Calculated properties

Formula	System	Functional	Remark	Result
Co segregated to the (21-31) twin boundary of hcp Ru	solute replacing Ru at 1.4 Å from the GB plane, coverage of 1 atom per 0.93 nm²	r2SCAN	this method missed its lab check	segregation energy from a substitutional site in bulk Ru (negative if bound) -0.31 eV
Ta at the Ru(0001)/β-Si3N4(0001) coincidence interface	interfacial solute density of one atom per 1.58 nm², 25:3 surface cells in coincidence at 30°, Si3N4 side strained by 2.6% and 2.6%	r2SCAN	not checked against measurements; an idealized interface, with no sites tried inside the Si3N4	segregation energy from a substitutional site in bulk Ru (negative if bound) (most stable site) -1.15 eV
P at the Ru(0001)/TiN(111) coincidence interface with N-terminated TiN	substitutional at the Ru site under greatest compression, 1.01 nm² per solute, 16:13 supercell matching, rotation 13.9°, in-plane strain in TiN of 0.3% and 0.3%	r2SCAN	not checked against measurements; an idealized interface, with no sites tried inside the TiN	segregation energy from a substitutional site in bulk Ru (negative if bound) -0.72 eV